Simulation summary

## α-cristobalite SiO₂(101) surface with 4.9 Si-CH₃ groups per nm², surface C atom (bonded to 3 H, and to O of the adsorbate; 0.3 Å above the adsorbate-free surface's top heavy atom) beside reacted atomic O (turned into CH3O (with CH3 from the slab, on Si)), coverage 0.61 per nm²
r2SCAN+rVV10 results
remark: other products may be lower
length of the C–H bond: 1.09 Å
interatomic distance of the C-O bond (substrate to adsorbate): 1.42 Å